| Compound | System | Theory | Remark | log₁₀ of the forward reaction rate (s⁻¹) including zero-point energy at 125 °C | log₁₀ of the forward reaction rate (s⁻¹) including zero-point energy at 400 °C |
|---|---|---|---|---|---|
| silicon dangling bond with two Si neighbors and one O neighbor, near the interface between Si(001) and SiO₂ | 1.2 Å into the Si from interface 1, total charge -1, reaction: Si-H → H in one of that atom's back bonds | HISS + transition-state theory with a kT/h prefactor | one path at one site in one model; a carrier stays in the bands, so the reacting atoms have another charge; the same calculation in HSE06 missed its lab check | -15.1 | -3.4 |